Calculated properties

r2SCAN+U run on Mn3Fe(PO4)6 (space group R3) finished: site moments (Fe) = 3.56 μB
r2SCAN run on trigonal Co₂Fe₇ (space group P3̄m1) finished: site moments (Co) = 1.94 μB
r2SCAN run on cubic FeY₃Sr (space group Pm3̄m) finished: site moments (Sr) = 0.06 μB, site moments (Y) = 0.17 μB, site moments (Fe) = -1.63 μB
r2SCAN run on tetragonal ZnRuNiMn (space group P4mm) finished: site moments (Mn) = 3.34 μB, site moments (Ni) = 0.65 μB, site moments (Ru) = -0.46 μB